{"compound": "MgPt5P", "space_group": "P4/mmm", "method": "PBEsol+SOC", "relative increase in electrical resistivity with temperature at 300 K [% per K]": 0.36, "electrical resistivity at 77 K [μΩ·cm]": 3.5, "8 nm wire resistivity at 300 K along the best of three axes [μΩ·cm]": 34, "current-weighted electron mean free path at 300 K [nm]": 9.8, "Drude relaxation time at 300 K [fs]": 17, "electronic thermal conductivity from the Wiedemann–Franz law at 300 K [W/(m·K)]": 37}
{"compound": "B2 LaTl", "method": "PBEsol+SOC", "relative increase in electrical resistivity with temperature at 300 K [% per K]": 0.34, "electrical resistivity at 77 K [μΩ·cm]": 16, "8 nm wire resistivity at 300 K along the best of three axes [μΩ·cm]": 100, "current-weighted electron mean free path at 300 K [nm]": 6.1, "Drude relaxation time at 300 K [fs]": 6.8, "electronic thermal conductivity from the Wiedemann–Franz law at 300 K [W/(m·K)]": 11}
{"compound": "Ca2InN", "space_group": "Cmcm", "method": "r2SCAN", "relative increase in electrical resistivity with temperature at 300 K [% per K]": 0.34, "electrical resistivity at 77 K [μΩ·cm]": 23, "8 nm wire resistivity at 300 K along the best of three axes [μΩ·cm]": 81, "current-weighted electron mean free path at 300 K [nm]": 3.8, "Drude relaxation time at 300 K [fs]": 5.9, "electronic thermal conductivity from the Wiedemann–Franz law at 300 K [W/(m·K)]": 7.1}
{"compound": "LiLaSn2", "space_group": "Cmcm", "method": "PBEsol+SOC", "relative increase in electrical resistivity with temperature at 300 K [% per K]": 0.35, "electrical resistivity at 77 K [μΩ·cm]": 11, "8 nm wire resistivity at 300 K along the best of three axes [μΩ·cm]": 67, "current-weighted electron mean free path at 300 K [nm]": 7.2, "Drude relaxation time at 300 K [fs]": 12, "electronic thermal conductivity from the Wiedemann–Franz law at 300 K [W/(m·K)]": 15}
{"compound": "sudburyite (palladium antimonide)", "method": "PBEsol+SOC", "relative increase in electrical resistivity with temperature at 300 K [% per K]": 0.34, "electrical resistivity at 77 K [μΩ·cm]": 3.2, "8 nm wire resistivity at 300 K along the best of three axes [μΩ·cm]": 29, "current-weighted electron mean free path at 300 K [nm]": 7.4, "Drude relaxation time at 300 K [fs]": 7.5, "electronic thermal conductivity from the Wiedemann–Franz law at 300 K [W/(m·K)]": 48}
{"compound": "omega-hafnium", "method": "r2SCAN", "relative increase in electrical resistivity with temperature at 300 K [% per K]": 0.35, "electrical resistivity at 77 K [μΩ·cm]": 7.1, "8 nm wire resistivity at 300 K along the best of three axes [μΩ·cm]": 55, "current-weighted electron mean free path at 300 K [nm]": 5.1, "Drude relaxation time at 300 K [fs]": 11, "electronic thermal conductivity from the Wiedemann–Franz law at 300 K [W/(m·K)]": 20}
{"compound": "Sc2MgIr4In", "space_group": "P4/mmm", "method": "PBEsol+SOC", "relative increase in electrical resistivity with temperature at 300 K [% per K]": 0.36, "electrical resistivity at 77 K [μΩ·cm]": 1.3, "8 nm wire resistivity at 300 K along the best of three axes [μΩ·cm]": 24, "current-weighted electron mean free path at 300 K [nm]": 21, "Drude relaxation time at 300 K [fs]": 30, "electronic thermal conductivity from the Wiedemann–Franz law at 300 K [W/(m·K)]": 92}
{"compound": "theta-CuAl2", "space_group": "I4/mcm", "method": "r2SCAN", "relative increase in electrical resistivity with temperature at 300 K [% per K]": 0.38, "electrical resistivity at 77 K [μΩ·cm]": 0.68, "8 nm wire resistivity at 300 K along the best of three axes [μΩ·cm]": 14, "current-weighted electron mean free path at 300 K [nm]": 16, "Drude relaxation time at 300 K [fs]": 12, "electronic thermal conductivity from the Wiedemann–Franz law at 300 K [W/(m·K)]": 130}
{"compound": "SrAu2", "space_group": "Imma", "method": "r2SCAN", "relative increase in electrical resistivity with temperature at 300 K [% per K]": 0.34, "electrical resistivity at 77 K [μΩ·cm]": 3.6, "8 nm wire resistivity at 300 K along the best of three axes [μΩ·cm]": 27, "current-weighted electron mean free path at 300 K [nm]": 13, "Drude relaxation time at 300 K [fs]": 14, "electronic thermal conductivity from the Wiedemann–Franz law at 300 K [W/(m·K)]": 47}
{"compound": "rock salt yttrium arsenide", "method": "r2SCAN", "relative increase in electrical resistivity with temperature at 300 K [% per K]": 0.37, "electrical resistivity at 77 K [μΩ·cm]": 4.7, "8 nm wire resistivity at 300 K along the best of three axes [μΩ·cm]": 140, "current-weighted electron mean free path at 300 K [nm]": 28, "Drude relaxation time at 300 K [fs]": 43, "electronic thermal conductivity from the Wiedemann–Franz law at 300 K [W/(m·K)]": 19}
{"compound": "Pt2Te", "space_group": "P63/mmc", "method": "PBEsol+SOC", "relative increase in electrical resistivity with temperature at 300 K [% per K]": 0.35, "electrical resistivity at 77 K [μΩ·cm]": 3.6, "8 nm wire resistivity at 300 K along the best of three axes [μΩ·cm]": 31, "current-weighted electron mean free path at 300 K [nm]": 7.2, "Drude relaxation time at 300 K [fs]": 9.4, "electronic thermal conductivity from the Wiedemann–Franz law at 300 K [W/(m·K)]": 41}
{"compound": "Zr2NiP2", "space_group": "P63/mmc", "method": "r2SCAN", "relative increase in electrical resistivity with temperature at 300 K [% per K]": 0.38, "electrical resistivity at 77 K [μΩ·cm]": 4.0, "8 nm wire resistivity at 300 K along the best of three axes [μΩ·cm]": 77, "current-weighted electron mean free path at 300 K [nm]": 16, "Drude relaxation time at 300 K [fs]": 28, "electronic thermal conductivity from the Wiedemann–Franz law at 300 K [W/(m·K)]": 23}
{"compound": "Heusler ScPd2In", "space_group": "Fm-3m", "method": "r2SCAN", "relative increase in electrical resistivity with temperature at 300 K [% per K]": 0.34, "electrical resistivity at 77 K [μΩ·cm]": 3.6, "8 nm wire resistivity at 300 K along the best of three axes [μΩ·cm]": 26, "current-weighted electron mean free path at 300 K [nm]": 6.6, "Drude relaxation time at 300 K [fs]": 8.4, "electronic thermal conductivity from the Wiedemann–Franz law at 300 K [W/(m·K)]": 44}
{"compound": "NaCl-type scandium bismuthide", "method": "r2SCAN", "relative increase in electrical resistivity with temperature at 300 K [% per K]": 0.36, "electrical resistivity at 77 K [μΩ·cm]": 3.0, "8 nm wire resistivity at 300 K along the best of three axes [μΩ·cm]": 69, "current-weighted electron mean free path at 300 K [nm]": 29, "Drude relaxation time at 300 K [fs]": 41, "electronic thermal conductivity from the Wiedemann–Franz law at 300 K [W/(m·K)]": 37}
{"compound": "ZnTi4N3", "space_group": "P63/mmc", "method": "r2SCAN", "relative increase in electrical resistivity with temperature at 300 K [% per K]": 0.39, "electrical resistivity at 77 K [μΩ·cm]": 10, "8 nm wire resistivity at 300 K along the best of three axes [μΩ·cm]": 75, "current-weighted electron mean free path at 300 K [nm]": 2.7, "Drude relaxation time at 300 K [fs]": 7.5, "electronic thermal conductivity from the Wiedemann–Franz law at 300 K [W/(m·K)]": 11}
{"compound": "Zr3O", "space_group": "R-3c", "method": "r2SCAN", "relative increase in electrical resistivity with temperature at 300 K [% per K]": 0.37, "electrical resistivity at 77 K [μΩ·cm]": 8.2, "8 nm wire resistivity at 300 K along the best of three axes [μΩ·cm]": 55, "current-weighted electron mean free path at 300 K [nm]": 6.2, "Drude relaxation time at 300 K [fs]": 19, "electronic thermal conductivity from the Wiedemann–Franz law at 300 K [W/(m·K)]": 13}
{"compound": "La4RuRh2", "space_group": "C2/m", "method": "r2SCAN", "relative increase in electrical resistivity with temperature at 300 K [% per K]": 0.34, "electrical resistivity at 77 K [μΩ·cm]": 15, "8 nm wire resistivity at 300 K along the best of three axes [μΩ·cm]": 66, "current-weighted electron mean free path at 300 K [nm]": 4.5, "Drude relaxation time at 300 K [fs]": 9.9, "electronic thermal conductivity from the Wiedemann–Franz law at 300 K [W/(m·K)]": 10}
{"compound": "BaTl2", "space_group": "P63/mmc", "method": "r2SCAN", "relative increase in electrical resistivity with temperature at 300 K [% per K]": 0.34, "electrical resistivity at 77 K [μΩ·cm]": 9.0, "8 nm wire resistivity at 300 K along the best of three axes [μΩ·cm]": 120, "current-weighted electron mean free path at 300 K [nm]": 30, "Drude relaxation time at 300 K [fs]": 41, "electronic thermal conductivity from the Wiedemann–Franz law at 300 K [W/(m·K)]": 19}
{"compound": "thorium monoarsenide", "space_group": "Fm-3m", "method": "PBEsol+SOC", "relative increase in electrical resistivity with temperature at 300 K [% per K]": 0.35, "electrical resistivity at 77 K [μΩ·cm]": 2.7, "8 nm wire resistivity at 300 K along the best of three axes [μΩ·cm]": 24, "current-weighted electron mean free path at 300 K [nm]": 8.8, "Drude relaxation time at 300 K [fs]": 12, "electronic thermal conductivity from the Wiedemann–Franz law at 300 K [W/(m·K)]": 50}
{"compound": "La4Pd3Ag", "space_group": "Pmm2", "method": "r2SCAN", "relative increase in electrical resistivity with temperature at 300 K [% per K]": 0.34, "electrical resistivity at 77 K [μΩ·cm]": 8.1, "8 nm wire resistivity at 300 K along the best of three axes [μΩ·cm]": 36, "current-weighted electron mean free path at 300 K [nm]": 4.0, "Drude relaxation time at 300 K [fs]": 7.7, "electronic thermal conductivity from the Wiedemann–Franz law at 300 K [W/(m·K)]": 20}
{"compound": "ThRhSi3", "space_group": "I4mm", "method": "PBEsol+SOC", "relative increase in electrical resistivity with temperature at 300 K [% per K]": 0.38, "electrical resistivity at 77 K [μΩ·cm]": 3.8, "8 nm wire resistivity at 300 K along the best of three axes [μΩ·cm]": 37, "current-weighted electron mean free path at 300 K [nm]": 7.5, "Drude relaxation time at 300 K [fs]": 12, "electronic thermal conductivity from the Wiedemann–Franz law at 300 K [W/(m·K)]": 26}
{"compound": "divanadium carbide", "space_group": "P-3m1", "method": "r2SCAN", "relative increase in electrical resistivity with temperature at 300 K [% per K]": 0.44, "electrical resistivity at 77 K [μΩ·cm]": 1.9, "8 nm wire resistivity at 300 K along the best of three axes [μΩ·cm]": 48, "current-weighted electron mean free path at 300 K [nm]": 11, "Drude relaxation time at 300 K [fs]": 27, "electronic thermal conductivity from the Wiedemann–Franz law at 300 K [W/(m·K)]": 30}
{"compound": "TaGe", "space_group": "P213", "method": "PBEsol+SOC", "relative increase in electrical resistivity with temperature at 300 K [% per K]": 0.36, "electrical resistivity at 77 K [μΩ·cm]": 3.7, "8 nm wire resistivity at 300 K along the best of three axes [μΩ·cm]": 46, "current-weighted electron mean free path at 300 K [nm]": 8.1, "Drude relaxation time at 300 K [fs]": 13, "electronic thermal conductivity from the Wiedemann–Franz law at 300 K [W/(m·K)]": 33}
{"compound": "YPdZn", "space_group": "P-62m", "method": "r2SCAN", "relative increase in electrical resistivity with temperature at 300 K [% per K]": 0.35, "electrical resistivity at 77 K [μΩ·cm]": 11, "8 nm wire resistivity at 300 K along the best of three axes [μΩ·cm]": 43, "current-weighted electron mean free path at 300 K [nm]": 3.2, "Drude relaxation time at 300 K [fs]": 6.0, "electronic thermal conductivity from the Wiedemann–Franz law at 300 K [W/(m·K)]": 13}
{"compound": "Zr3NiRhPdAl3", "space_group": "P-6", "method": "r2SCAN", "relative increase in electrical resistivity with temperature at 300 K [% per K]": 0.36, "electrical resistivity at 77 K [μΩ·cm]": 7.7, "8 nm wire resistivity at 300 K along the best of three axes [μΩ·cm]": 23, "current-weighted electron mean free path at 300 K [nm]": 8.4, "Drude relaxation time at 300 K [fs]": 13, "electronic thermal conductivity from the Wiedemann–Franz law at 300 K [W/(m·K)]": 17}
{"compound": "Hf2GaSb3", "space_group": "P-4m2", "method": "r2SCAN", "relative increase in electrical resistivity with temperature at 300 K [% per K]": 0.35, "electrical resistivity at 77 K [μΩ·cm]": 5.4, "8 nm wire resistivity at 300 K along the best of three axes [μΩ·cm]": 43, "current-weighted electron mean free path at 300 K [nm]": 8.2, "Drude relaxation time at 300 K [fs]": 9.8, "electronic thermal conductivity from the Wiedemann–Franz law at 300 K [W/(m·K)]": 25}
{"compound": "Ca2LaRh", "space_group": "Cmcm", "method": "r2SCAN", "relative increase in electrical resistivity with temperature at 300 K [% per K]": 0.34, "electrical resistivity at 77 K [μΩ·cm]": 13, "8 nm wire resistivity at 300 K along the best of three axes [μΩ·cm]": 98, "current-weighted electron mean free path at 300 K [nm]": 8.3, "Drude relaxation time at 300 K [fs]": 26, "electronic thermal conductivity from the Wiedemann–Franz law at 300 K [W/(m·K)]": 12}
{"compound": "ThCr2Si2-type SrCo2Si2", "method": "r2SCAN", "relative increase in electrical resistivity with temperature at 300 K [% per K]": 0.39, "electrical resistivity at 77 K [μΩ·cm]": 2.0, "8 nm wire resistivity at 300 K along the best of three axes [μΩ·cm]": 25, "current-weighted electron mean free path at 300 K [nm]": 14, "Drude relaxation time at 300 K [fs]": 23, "electronic thermal conductivity from the Wiedemann–Franz law at 300 K [W/(m·K)]": 48}
{"compound": "Nb3N2", "space_group": "R-3c", "method": "r2SCAN", "relative increase in electrical resistivity with temperature at 300 K [% per K]": 0.42, "electrical resistivity at 77 K [μΩ·cm]": 4.7, "8 nm wire resistivity at 300 K along the best of three axes [μΩ·cm]": 56, "current-weighted electron mean free path at 300 K [nm]": 3.0, "Drude relaxation time at 300 K [fs]": 6.9, "electronic thermal conductivity from the Wiedemann–Franz law at 300 K [W/(m·K)]": 16}
{"compound": "ScNi2Al", "space_group": "Fm-3m", "method": "r2SCAN", "relative increase in electrical resistivity with temperature at 300 K [% per K]": 0.36, "electrical resistivity at 77 K [μΩ·cm]": 2.3, "8 nm wire resistivity at 300 K along the best of three axes [μΩ·cm]": 18, "current-weighted electron mean free path at 300 K [nm]": 7.3, "Drude relaxation time at 300 K [fs]": 12, "electronic thermal conductivity from the Wiedemann–Franz law at 300 K [W/(m·K)]": 55}
{"compound": "BiNiSe", "space_group": "P213", "method": "r2SCAN", "relative increase in electrical resistivity with temperature at 300 K [% per K]": 0.36, "electrical resistivity at 77 K [μΩ·cm]": 6.8, "8 nm wire resistivity at 300 K along the best of three axes [μΩ·cm]": 80, "current-weighted electron mean free path at 300 K [nm]": 7.7, "Drude relaxation time at 300 K [fs]": 16, "electronic thermal conductivity from the Wiedemann–Franz law at 300 K [W/(m·K)]": 18}
{"compound": "MgCu2-type SrPt2", "method": "r2SCAN", "relative increase in electrical resistivity with temperature at 300 K [% per K]": 0.34, "electrical resistivity at 77 K [μΩ·cm]": 5.3, "8 nm wire resistivity at 300 K along the best of three axes [μΩ·cm]": 45, "current-weighted electron mean free path at 300 K [nm]": 6.2, "Drude relaxation time at 300 K [fs]": 9.4, "electronic thermal conductivity from the Wiedemann–Franz law at 300 K [W/(m·K)]": 29}